Calculated properties

* α-quartz SiO2 (space group P3221), interstitial Ag, in its lowest form at each charge: DD-r2SCAN (remark: a doubtful state; not checked against measurements) transition level above valence band (+1/-1) 7.52 eV, pressure coefficient of the transition level's height above the valence band (+1/-1) 86 meV/GPa, pressure coefficient of the transition level's depth below the conduction band (+1/-1) 43 meV/GPa
* amorphous InGaZnO4 (a-InGaZnO4), O atom (bonded to 1 In, 1 Ga and 3 Zn; 2.61 Å from the defect) at an O vacancy holding two H (charge 0; as two H on metals; the missing O was bonded to 1 Ga and 3 Zn; nearest metals Zn at 1.7 Å, Zn at 1.9 Å, Zn at 2.5 Å, Ga at 3.1 Å and In at 3.4 Å): DFT (r2SCAN) (remark: such values missed their lab check; a learned potential made the glass; the sign means little, as η is near 1) quadrupole coupling C_Q of ¹⁷O 2.28 MHz, field-gradient asymmetry η 0.99
* gas-phase dissociative electron attachment e⁻ + PH(tBu) → PH⁻ + tBu: ωB97M-V//ωB97X-D3(BJ) (remark: not checked against measurements) thermochemical threshold energy at 0 K 1.59 eV
* amorphous MoO3 with 4.1 OH/nm² (model of the native oxide on Mo), butanal adsorbed, lateral cell area: 1.46 nm²: r2SCAN+rVV10 (remark: one patch of a glass that a learned potential made) shortest distance from the molecule's O to the surface's H 1.70 Å, net Bader charge of the adsorbed molecule 0.08 e
* lone Li atom on free-standing graphene with a V3 trivacancy: rev-vdW-DF2 on r2SCAN+rVV10 geometries (remark: the same calculation in r2SCAN+rVV10 missed its lab check) binding energy (at its deepest site, against the free atom, positive if bound) 3.27 eV, energy relative to the free atom (at the transition state for passing through) -2.90 eV, energy relative to an adatom on the pristine sheet (at its deepest site) -1.96 eV, energy relative to an adatom on the pristine sheet (at the transition state for passing through) -1.59 eV
* thermal ALD of RhSi on Si-terminated MnP-type RhSi(011) (axes b < a < c) from [RhCl(PF3)2]2, then SiHCl3, then H2, doses: 10 Pa for 2 s then 100 Pa for 10 s then 100 Pa for 10 s, with 5 s purges: a mean-field microkinetic model on rev-vdW-DF2 (worse than guessing on published processes) (remark: this model missed its lab check; growth from the precursor alone may be false; some by-products' volatility is assumed; saturation is unsure, as dense layers rebuild the surface; rests on which adsorbates are assumed to crowd each other; the precursor may go on decomposing, so the real window may end far lower; the film may be impure) lowest temperature of the ALD window (scanned from 50 to 400 °C) 225 °C, highest temperature of the ALD window (scanned from 50 to 400 °C) 250 °C
* Au lattice diffusion in face-centred cubic Cu: DFT (PBEsol) (remark: the same calculation in r2SCAN missed its lab check) migration barrier of the pair of substitutional Au and a vacancy on Cu sites 0.83 eV
* HfF4(100) with one added HfF4 unit, reaction Hf(NH3)2* + 4 F* → HfF4(NH3)2(g) at the added Hf atom (originally bonded to 6 F), lateral cell area of 1.52 nm²: RPBE//r2SCAN+rVV10 (remark: not checked against measurements) desorption energy of the etch product 0.26 eV
* Zr-doped rutile TiO2 (1 Zr replacing Ti in 8 formula units), (110)-oriented film under 0% biaxial strain, space group C2/m, axes of the ideal rutile cell with a ≤ b, single domain, 0 K, constant strain: DFT (PBEsol) (remark: the same calculation in r2SCAN+rVV10 missed its lab check; for one orientation of the dopants; undoped rutile TiO2 comes out much too soft) mean static permittivity 236, static permittivity normal to the film 223, static permittivity along a 195, static permittivity along b 195, static permittivity along c 318
* SnF4(001) slab, reaction Sn(CH3)3* + F* + Al(CH3)3(g) → Sn(CH3)4* + AlF(CH3)2(g) at a top Sn atom (originally bonded to 6 F), lateral cell area of 1.65 nm²: ωB97M-V//r2SCAN+rVV10 (remark: not checked against measurements; a state is an ion pair, not a neutral adsorbed molecule; a state may be metastable) reaction energy of the ligand's uptake -0.85 eV
* alpha-Al2O3 (space group R-3c, no. 167), vacancy–Ge complex (v_Al–Ge_Al), charge -1, spin 1/2, about C1 symmetry, nucleus: O with 4 Al at 1.87 to 2.02 Å, 2.5 Å from the atom with the most spin: hybrid DFT (HSE06) principal ¹⁷O hyperfine value (smallest in size) 1.81 MHz, principal ¹⁷O hyperfine value (middle in size) 1.90 MHz, principal ¹⁷O hyperfine value (largest in size) -52.4 MHz, core-polarization part of the isotropic ¹⁷O hyperfine coupling 14.9 MHz
* amorphous Si3N4 with 4.3 F and 4.3 NH per nm², band of the bend of NH bonded to two Si (mixed with the antisymmetric Si-N stretch of NH bonded to two Si; the higher in wavenumber of 2 such; 4 modes per cell), lateral cell size 1.2 nm²: rev-vdW-DF2 (remark: not checked against measurements; one small patch, and a learned potential made the glass) infrared intensity (per cell, field normal to the surface) 29 km/mol
* OH⁻-mediated Si–Si scission of SiH2(OH)-Si(SiH3)(GeH3)2 (a cluster representing SiGe) in aqueous medium, with 3 extra water molecules treated explicitly, 1 mol L⁻¹ etchant, direct pathway involving no adduct: ωB97M-V/SMD//B3LYP-D4 (remark: this method missed its lab check) Gibbs energy barrier at 25 °C (largest rise from the reactants or any minimum reached first) 71.0 kJ/mol, log10 of the Eyring rate per bond in s⁻¹ (25 °C, 1 mol/L of etchant) 0.4, log10 of the second-order Eyring rate constant per bond in L mol⁻¹ s⁻¹ (25 °C, dilute limit) 2.5
* benzene adsorbed on bare Ge(100), with buckled dimers (p(2×2)), coverage 0.78 per nm², intact: r2SCAN+rVV10 (remark: this method missed its lab check) adsorption energy (negative if bound) -0.73 eV
* TaN (100) surface (space group Fm-3m, no. 225), Ta atom 2.31 Å beneath the outermost atom of a relaxed 1×1 slab, Ta–N-terminated on both sides, thickness 15.4 Å, interlayer spacing 2.20 Å at the cleavage plane: DFT (r2SCAN) (remark: in r2SCAN the structure is unstable, or nearly so, even before it's strained; may depend on the slab's thickness; r2SCAN probably overstates the clean faces' magnetism) outward displacement from the bulk site 0.09 Å, lateral displacement from the bulk site 0.03 Å, Bader charge 1.71 e, shortest Ta-N distance 2.208 Å
* InClI⁻ + Cl dissociation channel of electron attachment to an isolated InCl2I molecule: PBE0-D3(BJ)//ωB97X-D3(BJ) (remark: not checked against measurements) thermochemical threshold energy at 0 K 0.36 eV